{"formula": "Rh₂Th₅", "sg": "#15", "xc": "r2SCAN", "width of the hyperbolic energy window [eV]": 0.00, "chroma in the L*a*b* color space": 5, "lightness L*": 85.5, "a* (+ red, − green)": 0.00, "b* value": 5, "minimum plasma energy over polarizations [eV]": 2.57}
{"formula": "W2N3", "sg": "P63/mmc", "xc": "r2SCAN", "width of the hyperbolic energy window [eV]": 0.00, "chroma in the L*a*b* color space": 8, "lightness L*": 64.3, "a* (+ red, − green)": 4, "b* value": -7, "minimum plasma energy over polarizations [eV]": 1.45}
{"formula": "GePdPrSi", "sg": "#63", "xc": "r2SCAN", "width of the hyperbolic energy window [eV]": 0.00, "chroma in the L*a*b* color space": 2, "lightness L*": 77, "a* (+ red, − green)": 0.00, "b* value": 2, "minimum plasma energy over polarizations [eV]": 3.46}
{"formula": "La₃PdRh", "sg": "#14", "xc": "r2SCAN", "width of the hyperbolic energy window [eV]": 0.00, "chroma in the L*a*b* color space": 3, "lightness L*": 75, "a* (+ red, − green)": 3, "b* value": 2, "minimum plasma energy over polarizations [eV]": 1.68}
{"formula": "Hf₄N₄Zr", "sg": "#87", "xc": "r2SCAN", "width of the hyperbolic energy window [eV]": 0.00, "chroma in the L*a*b* color space": 7, "lightness L*": 83, "a* (+ red, − green)": -3, "b* value": 6, "minimum plasma energy over polarizations [eV]": 4.09}
{"formula": "GeTa", "sg": "#62", "xc": "r2SCAN", "width of the hyperbolic energy window [eV]": 0.00, "chroma in the L*a*b* color space": 2, "lightness L*": 77, "a* (+ red, − green)": -1, "b* value": 1, "minimum plasma energy over polarizations [eV]": 3.86}
{"formula": "SZr₃", "sg": "#63", "xc": "r2SCAN", "width of the hyperbolic energy window [eV]": 0.00, "chroma in the L*a*b* color space": 3, "lightness L*": 79, "a* (+ red, − green)": 2, "b* value": 2, "minimum plasma energy over polarizations [eV]": 2.40}
{"formula": "In3Te2Se2", "sg": "C2/m", "xc": "r2SCAN+rVV10", "width of the hyperbolic energy window [eV]": 0.03, "chroma in the L*a*b* color space": 11, "lightness L*": 64, "a* (+ red, − green)": 3, "b* value": -11, "minimum plasma energy over polarizations [eV]": 2.53}
{"formula": "C₃Nb₂Sc", "sg": "#62", "xc": "r2SCAN", "width of the hyperbolic energy window [eV]": 0.00, "chroma in the L*a*b* color space": 2, "lightness L*": 70, "a* (+ red, − green)": -1, "b* value": -2, "minimum plasma energy over polarizations [eV]": 3.54}
{"formula": "N₄Nb₃Zr", "sg": "#221", "xc": "r2SCAN", "width of the hyperbolic energy window [eV]": 0.00, "chroma in the L*a*b* color space": 10, "lightness L*": 94, "a* (+ red, − green)": -1, "b* value": 10, "minimum plasma energy over polarizations [eV]": 9.18}
{"formula": "Fe2CoAl", "sg": "Immm", "xc": "r2SCAN", "width of the hyperbolic energy window [eV]": 0.00, "chroma in the L*a*b* color space": 0.0, "lightness L*": 76.1, "a* (+ red, − green)": 0.00, "b* value": 0.0, "minimum plasma energy over polarizations [eV]": 5.62}
{"formula": "TeV₃", "sg": "#223", "xc": "r2SCAN", "width of the hyperbolic energy window [eV]": 0.00, "chroma in the L*a*b* color space": 1, "lightness L*": 84, "a* (+ red, − green)": 1, "b* value": 0.0, "minimum plasma energy over polarizations [eV]": 3.78}
{"formula": "AlV₄W₃", "sg": "#47", "xc": "r2SCAN", "width of the hyperbolic energy window [eV]": 0.00, "chroma in the L*a*b* color space": 5, "lightness L*": 80, "a* (+ red, − green)": 0.00, "b* value": 5, "minimum plasma energy over polarizations [eV]": 2.84}
{"formula": "ZrSn2", "sg": "Fddd", "xc": "r2SCAN", "width of the hyperbolic energy window [eV]": 0.00, "chroma in the L*a*b* color space": 2, "lightness L*": 78, "a* (+ red, − green)": 1, "b* value": -2, "minimum plasma energy over polarizations [eV]": 4.55}
{"formula": "Cu₁₀MgSr", "sg": "#47", "xc": "r2SCAN", "width of the hyperbolic energy window [eV]": 0.00, "chroma in the L*a*b* color space": 7, "lightness L*": 84.4, "a* (+ red, − green)": 3, "b* value": 6, "minimum plasma energy over polarizations [eV]": 4.80}
{"formula": "Cu2ZrTe3", "sg": "C2/m", "xc": "r2SCAN+rVV10", "width of the hyperbolic energy window [eV]": 0.00, "chroma in the L*a*b* color space": 2, "lightness L*": 69.7, "a* (+ red, − green)": 0.00, "b* value": 2, "solar absorptivity of a planar surface [%]": 61}
{"formula": "Hf2CoIn", "sg": "C2/m", "xc": "r2SCAN", "width of the hyperbolic energy window [eV]": 0.00, "chroma in the L*a*b* color space": 3, "lightness L*": 76, "a* (+ red, − green)": 2, "b* value": 3, "minimum plasma energy over polarizations [eV]": 2.06}
{"formula": "Ti5Sn3O", "sg": "P63/mcm", "xc": "r2SCAN", "width of the hyperbolic energy window [eV]": 0.00, "chroma in the L*a*b* color space": 3, "lightness L*": 75, "a* (+ red, − green)": 2, "b* value": 2, "minimum plasma energy over polarizations [eV]": 1.72}
{"formula": "Ca₂Mn₆ScSi₆", "sg": "#139", "xc": "r2SCAN", "width of the hyperbolic energy window [eV]": 0.00, "chroma in the L*a*b* color space": 6, "lightness L*": 77.2, "a* (+ red, − green)": 0.00, "b* value": 6, "minimum plasma energy over polarizations [eV]": 1.31}
{"formula": "WMo", "sg": "Cmmm", "xc": "r2SCAN", "width of the hyperbolic energy window [eV]": 0.00, "chroma in the L*a*b* color space": 2, "lightness L*": 80.5, "a* (+ red, − green)": 0.00, "b* value": 2, "minimum plasma energy over polarizations [eV]": 7.88}
{"formula": "PRuTa", "sg": "#62", "xc": "r2SCAN", "width of the hyperbolic energy window [eV]": 0.00, "chroma in the L*a*b* color space": 2, "lightness L*": 79, "a* (+ red, − green)": 1, "b* value": 1, "plasma frequency anisotropy ωp,mid/ωp,max along the principal axes": 1}
{"formula": "Sn₂Te₃", "sg": "#166", "xc": "r2SCAN+rVV10", "width of the hyperbolic energy window [eV]": 0.00, "chroma in the L*a*b* color space": 13, "lightness L*": 69, "a* (+ red, − green)": 9, "b* value": -9, "minimum plasma energy over polarizations [eV]": 3.67}
{"formula": "Zr2Co3Ge4", "sg": "Cmce", "xc": "r2SCAN", "width of the hyperbolic energy window [eV]": 0.00, "chroma in the L*a*b* color space": 2, "lightness L*": 73, "a* (+ red, − green)": 2, "b* value": 0.0, "minimum plasma energy over polarizations [eV]": 1.89}
{"formula": "Au₄Ta", "sg": "#87", "xc": "r2SCAN", "width of the hyperbolic energy window [eV]": 0.00, "chroma in the L*a*b* color space": 3, "lightness L*": 75, "a* (+ red, − green)": 3, "b* value": 0.0, "minimum plasma energy over polarizations [eV]": 4.15}